Si + Lu system (two neutral atoms in free space), lowest electronic state found, positive if the Lu end is positive; scalar-relativistic r²SCAN; electric dipole moment μ(r = 1.2 Å): 1.89 D; electric dipole moment μ(r = 1.3 Å): 1.91 D; electric dipole moment μ(r = 1.4 Å): 1.88 D; electric dipole moment μ(r = 1.5 Å): 1.85 D; electric dipole moment μ(r = 1.6 Å): 1.96 D; electric dipole moment μ(r = 1.8 Å): 2.98 D
gaseous RhH2(NH2)(CO)3; ωB97X-D3(BJ); μ_tot: 1.87 D
gaseous AlCl3(NHMe2), name: trichloro(dimethylamine)aluminium; ωB97M-V without VV10//ωB97X-D3(BJ); μ_tot: 6.52 D
H + Ag system (two neutral atoms in free space), lowest electronic state found, positive if the Ag end is positive; scalar-relativistic r²SCAN; electric dipole moment μ(r = 0.05 Å): 0.31 D; electric dipole moment μ(r = 0.07 Å): 0.34 D; electric dipole moment μ(r = 0.1 Å): 0.42 D; electric dipole moment μ(r = 0.125 Å): 0.47 D; electric dipole moment μ(r = 0.15 Å): 0.49 D; electric dipole moment μ(r = 0.2 Å): 0.49 D
gaseous MoH(O)(SiH3O)F2; ωB97X-D3(BJ); μ_tot: 3.13 D
gaseous SiMe2Br, name: bromodimethylsilicon; ωB97M-V without VV10//ωB97X-D3(BJ); μ_tot: 2.19 D
Cu + Hg system (two neutral atoms in free space), lowest electronic state found, positive if the Hg end is positive; scalar-relativistic r²SCAN; electric dipole moment μ(r = 0.8 Å): 0.86 D; electric dipole moment μ(r = 0.9 Å): 1.50 D; electric dipole moment μ(r = 1 Å): -0.31 D; electric dipole moment μ(r = 1.1 Å): 1.07 D; electric dipole moment μ(r = 1.2 Å): 0.03 D; electric dipole moment μ(r = 1.3 Å): 0.86 D
H + Nb system (two neutral atoms in free space), lowest electronic state found, positive if the Nb end is positive; scalar-relativistic r²SCAN; electric dipole moment μ(r = 0.05 Å): 0.23 D; electric dipole moment μ(r = 0.07 Å): 0.14 D; electric dipole moment μ(r = 0.1 Å): 0.02 D; electric dipole moment μ(r = 0.125 Å): -0.02 D; electric dipole moment μ(r = 0.15 Å): -0.03 D; electric dipole moment μ(r = 0.2 Å): 0.01 D
gaseous YMe, name: methylyttrium; ωB97M-V without VV10//ωB97X-D3(BJ); μ_tot: 1.16 D
gaseous Ti(hmds)2Cl2, from the crystal with space group P212121, 4 formula units per primitive cell; rev-vdW-DF2; total dipole moment μ_tot: 2.93 D; average Ti–Cl bond length: 2.237 Å; average Ti–N bond length: 1.894 Å
gaseous (SiH3)2O, name: disiloxane; ωB97M-V without VV10//ωB97X-D3(BJ); μ_tot: 0.32 D
gaseous SiCl(OSiH3)3; ωB97X-D3(BJ); μ_tot: 0.12 D
gaseous norbornadiene, name: bicyclo[2.2.1]hepta-2,5-diene; ωB97M-V without VV10//ωB97X-D3(BJ); μ_tot: 0.06 D; electronic contribution to the mean static polarizability: 11.1 Å3
gaseous PtCl; PBE0-D3(BJ) (remark: spin-orbit coupling is treated only roughly); molecular dipole: 2.84 D; highest occupied molecular orbital (HOMO) energy: -7.27 eV; computed energy difference between the LUMO and the HOMO: 2.87 eV; E_ZPVE: 2.4 kJ mol⁻¹; entropy at 298 K and standard pressure: 257 J/(mol K); strongest IR band position (harmonic): 398 cm⁻¹
gaseous Pr(C5HMe4)3 (C5HMe4 has SMILES Cc1c(C)c(C)[cH-]c1C), from the crystal with space group R-3, 2 formula units per primitive cell; rev-vdW-DF2; total dipole moment μ_tot: 0.03 D; lowest harmonic frequency ω_min: 36 cm⁻¹; average Pr–C bond length: 2.816 Å
gaseous SnHCl3; ωB97X-D3(BJ); μ_tot: 2.09 D
an isolated pair of neutral Ar and Xe atoms, lowest electronic state found, positive if the Xe end is positive; scalar-relativistic r²SCAN; electric dipole moment μ(r = 0.25 Å): 2.17 D; electric dipole moment μ(r = 0.3 Å): 1.00 D; electric dipole moment μ(r = 0.35 Å): -4.32 D; electric dipole moment μ(r = 0.4 Å): -4.58 D; electric dipole moment μ(r = 0.45 Å): -4.87 D; electric dipole moment μ(r = 0.5 Å): -4.37 D
an isolated pair of neutral La and Lu atoms, lowest electronic state found, positive if the Lu end is positive; scalar-relativistic r²SCAN; electric dipole moment μ(r = 0.9 Å): -5.92 D; electric dipole moment μ(r = 1 Å): -4.76 D; electric dipole moment μ(r = 1.1 Å): -3.49 D; electric dipole moment μ(r = 1.2 Å): -0.98 D; electric dipole moment μ(r = 1.3 Å): -1.50 D; electric dipole moment μ(r = 1.4 Å): -1.38 D
gaseous Zr(C5Me5)(iPr-famd)Cl2, from the crystal with space group P212121, 4 formula units per primitive cell, an ordered model of a disordered crystal; rev-vdW-DF2; total dipole moment μ_tot: 4.83 D; average Zr–Cl bond length: 2.423 Å; average Zr–N bond length: 2.249 Å; average Zr–C bond length: 2.512 Å
Li + Cl system (two neutral atoms in free space), lowest electronic state found, positive if the Cl end is positive; scalar-relativistic r²SCAN; electric dipole moment μ(r = 0.6 Å): 0.82 D; electric dipole moment μ(r = 0.7 Å): 0.63 D; electric dipole moment μ(r = 0.8 Å): -0.33 D; electric dipole moment μ(r = 0.9 Å): -2.44 D; electric dipole moment μ(r = 1 Å): -4.02 D; electric dipole moment μ(r = 1.1 Å): -4.13 D
Ca + Sc system (two neutral atoms in free space), lowest electronic state found, positive if the Sc end is positive; scalar-relativistic r²SCAN; electric dipole moment μ(r = 0.5 Å): 0.25 D; electric dipole moment μ(r = 0.6 Å): 0.04 D; electric dipole moment μ(r = 0.7 Å): 0.32 D; electric dipole moment μ(r = 0.8 Å): 0.35 D; electric dipole moment μ(r = 0.9 Å): 0.27 D; electric dipole moment μ(r = 1 Å): 0.13 D
gaseous SiH3SiF3; ωB97X-D3(BJ); μ_tot: 2.11 D
gaseous SiCpCl3, name: trichloro(cyclopentadienyl)silane; ωB97M-V without VV10//ωB97X-D3(BJ); μ_tot: 1.73 D
gaseous Al(dmap)Cl2, dmap: 1-dimethylamino-2-propoxide; PBE0-D3(BJ); magnitude of the electric dipole moment, μ: 6.64 D; highest occupied molecular orbital energy: -7.70 eV; computed ε_LUMO − ε_HOMO: 7.18 eV; zero-point energy, E_ZPE: 467.2 kJ mol⁻¹; entropy S°(T) at T = 298 K: 458 J/(mol K)